[vdW-DF-cx] CrTaTe4 (P2/m, #10), spins alternating (100) planes: net moment = 0.0 μB/atom